DFT results

| Crystal | Symmetry | System | Theory | Remark | Result |
|---|---|---|---|---|---|
| hexagonal Mo2AlC | P63/mmc, No. 194 | constrained to the Ta2AlC lattice | HSE06 | - | DOS near E_F (about ±0.2 eV) 0.440 states/eV per atom |
| tetragonal BaCa2La | P4/mmm, No. 123 | - | r2SCAN | - | DOS near E_F (about ±0.2 eV) 1.278 states/eV per atom; average Fermi velocity 2.131 10⁵ m/s; Hill shear modulus 9.83 GPa; VRH-averaged elastic modulus E 24.55 GPa; single-crystal elastic constant C11 25.36 GPa; single-crystal elastic constant C12 10.51 GPa |
| tetragonal Cu3AlS4 | I-42m, No. 121 | under uniaxial strain of +0.75% in the [001] direction | PBEsol | - | DOS near E_F (about ±0.2 eV) 0.662 states/eV per atom; strain energy per atom 0.115 meV/atom; tension-positive uniaxial stress 0.365 GPa |
| VIr5 | Cmmm | - | r2SCAN | - | DOS near E_F (about ±0.2 eV) 0.602 states/eV per atom |
| tetragonal ZrTiAg2Si4 | P4mm, No. 99 | - | LDA (VWN) | - | DOS near E_F (about ±0.2 eV) 0.422 states/eV per atom |
| PdPt3S4 | C2/m | - | optB88-vdW | - | DOS near E_F (about ±0.2 eV) 0.473 states/eV per atom |
| NbCo3Al2 | P4/mmm | at 5 GPa | r2SCAN | - | DOS near E_F (about ±0.2 eV) 0.442 states/eV per atom |
| tetragonal ScIrPdIn | I-4m2, No. 119 | - | r2SCAN+rVV10 | - | DOS near E_F (about ±0.2 eV) 0.391 states/eV per atom; average Fermi velocity 6.027 10⁵ m/s |
| rhombohedral SrAu2Al | R-3m, No. 166 | constrained to the SrPt2Al lattice | PBEsol | - | DOS near E_F (about ±0.2 eV) 0.488 states/eV per atom; average Fermi velocity 7.114 10⁵ m/s; polarization-averaged intraband plasma energy 6.264 eV; in-plane Drude plasma frequency 7.316 eV; mean ρ_0 × λ over crystal directions 10.83 10⁻¹⁶ Ω m²; (ρλ)_ab 8.183 10⁻¹⁶ Ω m² |
| tetragonal LaAuGa3 | I4mm, No. 107 | constrained to the LaNiGa3 lattice | vdW-DF2 | - | DOS near E_F (about ±0.2 eV) 0.420 states/eV per atom |
| orthorhombic PtCu2Al | Pmm2, No. 25 | - | r2SCAN+rVV10 | - | DOS near E_F (about ±0.2 eV) 0.315 states/eV per atom; average Fermi velocity 7.573 10⁵ m/s; polarization-averaged intraband plasma energy 6.638 eV; mean ρ_0 × λ over crystal directions 9.743 10⁻¹⁶ Ω m² |
| tetragonal Mo2Ru3 | I4/mmm, No. 139 | - | PBEsol | - | DOS near E_F (about ±0.2 eV) 1.246 states/eV per atom; polarization-averaged intraband plasma energy 4.206 eV; in-plane Drude plasma frequency 4.210 eV; c-axis unscreened plasma energy 4.197 eV; mean ρ_0 × λ over crystal directions 9.000 10⁻¹⁶ Ω m²; (ρλ)_ab 8.717 10⁻¹⁶ Ω m² |
| tetragonal Sr2CuO2F2 | I4/mmm, No. 139 | - | r2SCAN | - | DOS near E_F (about ±0.2 eV) 0.103 states/eV per atom |
| rock-salt scandium monosulphide | - | uniaxial ε_[001] = -2.25%, ε_⊥ = 0 | optB86b-vdW | - | DOS near E_F (about ±0.2 eV) 0.512 states/eV per atom; average Fermi velocity 7.383 10⁵ m/s; strain energy per atom 8.479 meV/atom; tension-positive uniaxial stress -6.946 GPa |
| trigonal IrAg2CuAl4 | P3m1, No. 156 | uniaxial ε_[11-20] = +1.6%, ε_⊥ = 0 | vdW-DF-cx | - | DOS near E_F (about ±0.2 eV) 0.241 states/eV per atom |
| tetragonal ScPt2Zn | I4/mmm, No. 139 | - | optB86b-vdW | - | DOS near E_F (about ±0.2 eV) 0.292 states/eV per atom; average Fermi velocity 7.345 10⁵ m/s |
| tetragonal TaAgCu2 | P4/mmm, No. 123 | - | r2SCAN | - | DOS near E_F (about ±0.2 eV) 0.623 states/eV per atom; average Fermi velocity 5.045 10⁵ m/s; polarization-averaged intraband plasma energy 5.881 eV; in-plane Drude plasma frequency 6.379 eV; c-axis unscreened plasma energy 4.731 eV; mean ρ_0 × λ over crystal directions 8.576 10⁻¹⁶ Ω m² |
| ZrAgZn | P-6m2 | - | LDA | - | DOS near E_F (about ±0.2 eV) 0.498 states/eV per atom; average Fermi velocity 4.558 10⁵ m/s |
| trigonal GeSiC | P3m1, No. 156 | at p = 6 GPa | HSE06 | - | DOS near E_F (about ±0.2 eV) 0.149 states/eV per atom |
| tetragonal MgLaZn2In | I-4m2, No. 119 | - | WC | - | DOS near E_F (about ±0.2 eV) 0.602 states/eV per atom |
| trigonal Pd3TeS3Se2 | P3m1, No. 156 | constrained to the Pt3TeS3Se2 lattice | vdW-DF2 | - | DOS near E_F (about ±0.2 eV) 0.396 states/eV per atom |
| monoclinic NbTiCN | P2/m, No. 10 | - | HSE06 | - | DOS near E_F (about ±0.2 eV) 0.272 states/eV per atom |
| orthorhombic TiV2Ru | Immm, No. 71 | - | HSE12s | - | DOS near E_F (about ±0.2 eV) 0.445 states/eV per atom; average Fermi velocity 5.648 10⁵ m/s |
| orthorhombic Zr2NbIr2 | Immm, No. 71 | - | PBEsol | doubtful: the average over energy may be far from the value at the Fermi level itself, and can even change the other way | DOS near E_F (about ±0.2 eV) 0.904 states/eV per atom |